First-principles data

formula	space group	case	method	remark	quadrupolar coupling constant χ of oxygen-17 [MHz]	spin density integrated over the atom's Voronoi cell [electrons]
hafnium silicate (HfSiO<sub>4</sub>)	I4<sub>1</sub>/amd	B<sub>Si</sub>-B<sub>Si</sub> pair, charge -1, spin 1/2, about C1 symmetry, nucleus: O with 1 B at 1.50 Å and 2 Hf at 2.08 to 2.22 Å, 2.86 Å from the atom with the most spin	r2SCAN on HSE06 geometries	this charge is never the stable one	-3.30	0.044
monoclinic ZrO2	P21/c	Nb on Zr's site next to Y on Zr's site, charge -1, spin 1/2, about C1 symmetry, nucleus: O with 1 Zr at 2.01 Å, 1 Nb at 2.03 Å and 1 Y at 2.29 Å, 2.03 Å from the atom with the most spin	r2SCAN on HSE06 geometries	-	-1.65	0.034
hafnium oxide (HfO<sub>2</sub>)	Pca2<sub>1</sub>	Sc<sub>Hf</sub> defect, charge 0, spin 1/2, about C1 symmetry, nucleus: O with 3 Hf at 2.10 to 2.19 Å and 1 Sc at 2.31 Å, 2.77 Å from the atom with the most spin	r2SCAN on HSE06 geometries	a lower, rearranged state exists; the electron may be partly the host's own	-1.55	0.023
alpha-Al2O3	R-3c	Ca on Al's site next to Si on Al's site, charge -1, spin 1/2, about C1 symmetry, nucleus: O with 3 Al at 1.79 to 1.91 Å, 2.3 Å from the atom with the most spin	r2SCAN on HSE06 geometries	this charge is never the stable one	2.12	0.076
HfZrO4	Pc	La on Hf's site next to W on Hf's site, polar orthorhombic phase, Hf and Zr in alternate (001) planes, charge -2, spin 3/2, about C1 symmetry, nucleus: O with 2 Zr at 2.06 to 2.19 Å, 1 W at 2.16 Å and 1 La at 2.47 Å, 2.16 Å from the atom with the most spin	r2SCAN on HSE06 geometries	-	-1.38	0.082